Simulation summary

r²SCAN molecular dynamics predicts that the recoil ejection of Mg from the surface of bare MgO(100) (kick 25° from the outward normal at a random open azimuth to the Mg atom, which has 5 Mg-O bonds to the surface and lies 0.04 Å below the highest atom, 1.41 nm² cell at 0 K, one trajectory after a recoil of 16.2 eV) has a magnetic moment within the Mg's atomic spheres (at 49.93 fs) of 0.18 μB, a magnetic moment within the Mg's atomic spheres (at 64.07 fs) of 0.13 μB, a magnetic moment within the Mg's atomic spheres (at 80.22 fs) of 0.10 μB and a magnetic moment within the Mg's atomic spheres (at 102.54 fs) of 0.04 μB.